First-principles data

Crystal; System; Functional; Remark; Shortest Pt–B separation, defect charge +1 [Å]; Shortest Pt–B separation, defect charge 0 [Å]; Shortest Pt–N separation, defect charge -1 [Å]
c-boron nitride; interstitial Pt; HSE; the guest may have taken a host atom's site; 1.88; 1.86; 1.90